amorphous gallium zinc oxide with an atomic Ga:Zn ratio of 1:2, Zn atom (neighbours O at 1.91, 1.97, 2.06, 2.10 and 2.47 Å; nearest metal Zn at 2.91 Å; 3.53 Å from the defect) at interstitial H (charge 0; as H on metal; nearest metals Zn at 1.9 Å, Zn at 1.9 Å, Zn at 2.8 Å, Ga at 2.9 Å and Ga at 3.4 Å)
functional: r2SCAN
remark: a learned potential made the glass; the structure isn't a minimum in HSE06; the isotropic part lacks core polarization; this form is never the stable one in HSE06
isotropic ⁶⁷Zn hyperfine coupling: -3.3 MHz
principal ⁶⁷Zn hyperfine value (smallest in size): -1.9 MHz
principal ⁶⁷Zn hyperfine value (middle in size): -3.6 MHz
principal ⁶⁷Zn hyperfine value (largest in size): -4.2 MHz

surface reaction SiHCH2CHCH2_ads → CH2CHCH2_ads + SiH_ads at the Co/Si-terminated (100) surface of CoSi
functional: harmonic transition-state theory on rev-vdW-DF2
remark: this method missed its lab check on barriers
log10 of the forward rate constant in s⁻¹ (200 °C): 1.9
log10 of the forward rate constant in s⁻¹ (300 °C): 3.8
log10 of the forward rate constant in s⁻¹ (400 °C): 5.1
log10 of the backward rate constant in s⁻¹ (300 °C, per site at unit coverages): 5.9

acetone adsorbed on amorphous HfO2 with 6.7 OH per nm², non-dissociative adsorption, θ = 0.84 nm⁻²
functional: rev-vdW-DF2//r²SCAN+rVV10
remark: not checked against measurements; one small patch, and a learned potential made the glass; a bond of the surface opens
adsorption energy (negative if bound): -0.92 eV

the reaction TiCp2* → Ti(Cp)* + (Cp)* on Al-terminated Al3Ti(110)
functional: harmonic transition-state theory on r²SCAN+rVV10//rev-vdW-DF2
remark: the same calculation in rev-vdW-DF2 missed its lab check on barriers
log10 of the backward rate constant in s⁻¹ (300 °C, per site at unit coverages): 6.2

amorphous InGaZnO4 (cooled at 3 K/ps), O atom (bonded to 1 In, 1 Ga and 2 Zn; 2.92 Å from the defect) at an O vacancy (charge +2; the missing O was bonded to 1 In, 1 Ga and 2 Zn; nearest metals Zn at 2.1 Å, Zn at 2.2 Å, Ga at 2.2 Å, In at 2.3 Å and Ga at 2.9 Å)
functional: r2SCAN
remark: such values missed their lab check; a learned potential made the glass
quadrupole coupling C_Q of ¹⁷O: 2.95 MHz
field-gradient asymmetry η: 0.89

the aqueous cleavage of the Ge-Si bond of GeH3-SiH3 (a cluster model of SiGe) by water, 3 further explicit waters, in pure water, an alternative to the lowest path found, direct path with no adduct
functional: ωB97M-V/SMD//B3LYP-D4
remark: this method missed its lab check; ωB97M-V's barriers for Ge and SiGe are far above those from measured etch rates
Gibbs energy barrier at 25 °C (largest rise from the reactants or any minimum reached first): 196.6 kJ/mol

amorphous SiO2 with 4.1×10¹⁴ OH/cm², reaction BuPO3H2 → O2P(OH)Bu* + H* (by O-H scission, opening one of the surface's Si-O bonds; BuPO3H2 = butylphosphonic acid), A = 1.45 nm² per cell
functional: rev-vdW-DF2//r²SCAN+rVV10
remark: r2SCAN+rVV10 missed its lab check on barriers; an unconfirmed saddle; one patch of a glass that a learned potential made; the slab has a lower form
activation barrier (from the adsorbed state): 0.49 eV
transition-state energy (relative to the separated reactants): -1.03 eV

the Al adatom on Al-terminated D023 Al3Zr(110), ideal cut, lowest-energy termination
functional: r2SCAN
remark: not checked against measurements; uses lower magnetic states in which it wasn't relaxed
Vineyard attempt frequency (along [-110]): 21 THz
magnitude of the saddle's imaginary frequency (along [-110]): 2.9 THz

silicon-I, C-N pair (C_Si–N_Si), charge 0, spin 1/2, about C3v symmetry, nucleus: Si with 4 Si at 2.35 to 2.36 Å, 5.54 Å from the atom with the most spin, mean of 3 alike
functional: HSE06
remark: sensitive to the k-mesh
net spin on the atom (in its Voronoi cell): 0.014 electrons
net s spin on the atom (in its PAW sphere): 0.001 electrons
net p spin on the atom (in its PAW sphere): 0.005 electrons

4H-SiC [P63mc], As on Si's site next to a vacancy of Si, 4H polytype, charge -2, spin 1/2, on the quasi-cubic site of Si and the quasi-cubic site of Si, about C1 symmetry, nucleus: As with 4 C at 1.81 to 1.96 Å, part of the defect, 4.87 Å from the atom with the most spin
functional: r²SCAN on HSE06 geometries
remark: the isotropic part lacks core polarization; in a test radical the isotropic part was over 25% off the all-electron value
isotropic ⁷⁵As hyperfine coupling a: 3.24 MHz
axial ⁷⁵As hyperfine coupling b (A∥ = a + 2b): 0.78 MHz

aqueous Ga–Sb oxidation reaction between Br2 and the GaCl2(H2O)–SbH2 molecular cluster model of GaSb, 3 additional explicit water molecules, 1 M etchant, stepwise oxidation
functional: r²SCAN-D4/SMD//B3LYP-D4
remark: this method missed its lab check; the change with temperature is unreliable; rough, as its top isn't a saddle; B3LYP-D4 and ωB97M-V disagree, so the saddle may be misplaced; the metal has fewer neighbors than in many solids, so may react far more easily than its film; the metal may hold too few waters; ωB97M-V's barriers on metals are below measured ones
log10 of the Eyring rate per bond in s⁻¹ (80 °C, 1 mol/L of etchant): 8.3

titanium [P6_3/mmc, No. 194], under uniaxial tension along [2-1-10], all other stress components relaxed
functional: r2SCAN
remark: in r2SCAN the structure is unstable, or nearly so, even before it's strained; sensitive to the electronic smearing
true tensile stress (at 1% tensile strain): 1.33 GPa
true tensile stress (at 2.5% tensile strain): 3.10 GPa
true tensile stress (at 5% tensile strain): 4.89 GPa
true tensile stress (at 6.2% tensile strain): 5.09 GPa
true tensile stress (at 7.5% tensile strain): 4.95 GPa

near-interface indium vacancy in a-Al2O3/a-In3GaZn2O8, within non-crystalline In3GaZn2O8, 2.3 Å from interface no. 1
functional: HISS
remark: one site in one model; the defect moves or rebonds away from this site; the same calculation in HSE06 missed its lab check
transition level above valence band of amorphous In3GaZn2O8 (+1/0): 1.69 eV

Sn–La pair (neutral atoms, isolated), head-on approach along the lowest potential curve found, at the stated c.m. energy
functional: scalar-relativistic Hartree-Fock
remark: not checked against measurements
distance of closest approach (at 1 eV): 2.428 Å
distance of closest approach (at 3 eV): 2.242 Å
distance of closest approach (at 10 eV): 1.948 Å
distance of closest approach (at 30 eV): 1.649 Å
distance of closest approach (at 100 eV): 1.303 Å
distance of closest approach (at 300 eV): 1.014 Å

Ru (0001), bare, reaction SiMe2(C2H4CF3)(NMe2) → C7H15F3NSi* + H* (by C-H scission; SiMe2(C2H4CF3)(NMe2) = (dimethylamino)dimethyl(3,3,3-trifluoropropyl)silane), A = 1.01 nm² per cell
functional: RPBE//r²SCAN+rVV10
remark: not checked against measurements
reaction energy (from the separated reactants to the adsorbed products, with the surface annealed): 0.41 eV

Al(iPr-amd)I adsorbed on Al-terminated θ-CuAl2(001), iPr-amd: N,N'-diisopropylacetamidinate
functional: rev-vdW-DF2
longest C-N bond length within the adsorbate: 1.57 Å
Al-I bond length within the adsorbate: 2.58 Å

dissociation of adsorbed BH2F into adsorbed BHF and H on Mo(111)
functional: optB88-vdW//rev-vdW-DF2
remark: not checked against measurements
reaction energy (each species adsorbed separately): -0.12 eV

sinoite (disilicon dinitride oxide), substitutional Mo impurity at the Si site (Mo_Si)
functional: r²SCAN with HSE06 band edges
remark: less sure for a partly filled d or f shell; the host's gap may be too narrow
transition level above valence band (-1/-2): 5.40 eV
transition level below conduction band (-1/-2): 1.22 eV

the aqueous reaction H3PO4 + Si(OH)2(SiH3)2 → Si(OH)2(SiH3)(OP(O)(OH)2) + SiH4, undissociated molecules at 1 mol/L in pure water, no explicit solvent
functional: ωB97M-V/C-PCM//B3LYP-D4
remark: checked against only a few measurements
Gibbs energy of reaction at 25 °C: -130.5 kJ/mol

baddeleyite (zirconium dioxide), substitutional Ir impurity at the Zr site (Ir_Zr), using elemental reference phases for the atomic chemical potentials
functional: HSE06
remark: a hybrid suits this metal reservoir poorly; not checked against measurements
formation energy with Fermi level at valence band top (charge -1): 12.71 eV
formation energy with Fermi level at valence band top (charge -3): 21.15 eV

polar orthorhombic (Pca21) Hf0.5Zr0.5O2 with Si on 6.25% of the cation sites, (111) film at 0% biaxial strain, one quasi-random Hf15Zr15Si2O64 cell, uniform polarization reversal with the polar and spacer layers swapping roles
functional: r²SCAN+rVV10
remark: not checked against measurements; another path to the same state is lower
switching barrier: 44.0 meV per formula unit

loss of the acetylacetonate ligand from Al(N(CH3)2)(acac)* to give Al(N(CH3)2)* and acac* on Al/Sc-terminated Al3Sc(111), acac: acetylacetonate
functional: harmonic transition-state theory on RPBE//rev-vdW-DF2
remark: DFT didn't follow the whole path
log10 of the forward rate constant in s⁻¹ (200 °C): -0.5
log10 of the forward rate constant in s⁻¹ (300 °C): 1.9
log10 of the forward rate constant in s⁻¹ (400 °C): 3.6
log10 of the backward rate constant in s⁻¹ (300 °C, per site at unit coverages): 1.6

bixbyite indium(III) oxide, Si-vacancy pair (Si_In–V_In), most stable geometry for each charge state
functional: HSE06
remark: not checked against measurements
lowest principal value of the elastic dipole (positive if it expands the crystal) (charge -2, Fermi level at the valence band top): -8.7 eV
middle principal value of the elastic dipole (positive if it expands the crystal) (charge -2, Fermi level at the valence band top): 1.8 eV
highest principal value of the elastic dipole (positive if it expands the crystal) (charge -2, Fermi level at the valence band top): 12.7 eV

amorphous Al2O3 with 7.2×10¹⁴ OH/cm², MoO2Cl2 adsorbed on a full inhibitor layer of (dimethylamino)trimethylsilane (bound by SiMe3(NMe2) + H* → SiC3H9* + C2H7N; 2.7 per nm²), A = 1.11 nm² per cell
functional: rev-vdW-DF2//r²SCAN+rVV10
remark: not checked against measurements; one patch of a glass that a learned potential made; the slab has a lower form
molecular adsorption energy (negative if bound): -0.51 eV